Calculated properties

Ba5Nb4O15 [P-3m1, No. 164]
functional: MS2
lattice parameter a: 5.796 Å
c: 11.796 Å
expt.: a = 5.788, c = 11.778 Å (5H)